DFT results

Crystal & Space group & Functional & Result \\
\hline
PtHg$_2$Zn$_3$ & P4/mmm, no. 123 & r²SCAN+SOC & density of states within about 0.2 eV of the Fermi energy 0.281 states/eV per atom \\
Hg2Zn3S5 & R3m & mBJ & computed energy gap 1.77 eV \\